- CaLiPdZn (R3m): PBEsol energy of formation -0.4 eV/atom
- O6PbSn2 (Cm): PBEsol energy of formation -1.4 eV/atom